AlN (space group P63mc), (10-14) surface, wurtzite structure, 18.1 Å slab, relaxed in the 1×1 cell, cut between atomic planes 0.38 Å apart, with Al outermost on both sides
functional: r²SCAN
remark: the clean faces are a reconstruction, which may need heat to form; may depend on the slab's thickness
electron work function (the lower of its 2 distinct values): 3.73 eV
electron work function (the higher of its 2 distinct values): 3.88 eV

TiN (titanium nitride) (space group No. 225), cleavage along a (100) plane doped with V at Ti sites, V at 2.79 atoms per nm² = 1 per 4 primitive cells of the plane, no net charge, cut between atomic planes spaced 2.12 Å, Ti+N on both sides, relaxed cleaved surface carrying V
functional: r²SCAN
electron work function (of the face with V): 2.84 eV